We ran HSE06 hybrid DFT on thallium indium disulfide (TlInS<sub>2</sub>) (space group No. 166) and found that its theoretical energy gap is 1.29 eV. In the lab, TlInS2 (C2/c) shows a band gap of 2.2 eV (indirect).